Calculations on Au on In's site in zinc-blende InP (space group F-43m) with HSE06 hybrid DFT yield an Au–P nearest-neighbour bond length for charge 0 of 2.42 angstrom, an off-centre displacement of the Au atom at charge 0 of 0.11 angstrom, an Au–P nearest-neighbour bond length for charge -1 of 2.44 angstrom, an off-centre displacement of the Au atom at charge -1 of 0.04 angstrom, an Au–P nearest-neighbour bond length for charge -2 of 2.43 angstrom and an off-centre displacement of the Au atom at charge -2 of 0.01 angstrom.